Computed values

Compound & Method & Valence offset (film less substrate) [eV] & Conduction offset (film less substrate) [eV] \\
\hline
tetragonal AlGaAs2(112) [zincblende (110)]/cubic Si(110) junction, lattice match 3 & r2SCAN+rVV10 with HSE06 band edges & -0.146 & 0.489 \\
rhombohedral CdCN2(01-12)/tetragonal ZnGa2S4(100) junction, lattice match 2 & r2SCAN+rVV10 with HSE06 band edges & 2.33 & 2.36 \\
cubic BeSe(110)/rhombohedral B(01-12) junction & r2SCAN+rVV10 with HSE06 band edges & -1.40 & -0.116 \\
cubic MgAl2O4(111)/hexagonal BaTiSi3O9(11-20) junction & r2SCAN+rVV10 with HSE06 band edges & 1.28 & 3.48 \\
trigonal GeO2(10-10)/orthorhombic BaSiN2(010) junction & r2SCAN+rVV10 with HSE06 band edges & -3.95 & -2.65 \\
Fm-3m CaO(100) on P-6m2 GaSe(0001) & r2SCAN+rVV10 with HSE06 band edges & 0.431 & 3.96 \\
R-3 CrI3(0001) on Fd-3m Ge(111) & r2SCAN+rVV10 with HSE06 band edges & -1.05 & -0.247 \\
P-4m2 AlInP2(100) [zincblende (110)] on I-42d CuGaS2(101) & r2SCAN+rVV10 with HSE06 band edges & -0.0288 & -0.0257 \\
hexagonal AgAlO2(10-10)/tetragonal AlGaAs2(100) [zincblende (110)] junction & r2SCAN+rVV10 with HSE06 band edges & -2.08 & -0.958 \\
cubic CuBr(110)/tetragonal CuGaSe2(110) junction & r2SCAN+rVV10 with HSE06 band edges & -0.260 & 0.564 \\
hexagonal In2Se3(10-10)/cubic Ge(110) junction & r2SCAN+rVV10 with HSE06 band edges & -1.67 & -0.479 \\
orthorhombic MoO3(100)/cubic KMgF3(110) junction & r2SCAN+rVV10 with HSE06 band edges & 1.07 & -5.52 \\